crystal; functional; Si-F distance in the transition state (breaking bond) [Å]; magnitude of the transition state's imaginary frequency (rigid slab) [cm-1]; net Bader charge on the adsorbate in the transition state [e]; zero-point correction to the forward barrier [eV]
SiH2F2(a) → SiH2F(a) + F(a) step on the C49-TiSi2(021) slab terminated by Si (bulk cell with a < c < b); rev-vdW-DF2; 1.93; 175; -0.71; -0.04